Calculated properties

orthorhombic In4Ir4CaSr (space group Cmmm, No. 65) by rev-vdW-DF2 => N(E) within ~0.4 eV of E_F 0.510 states/eV per atom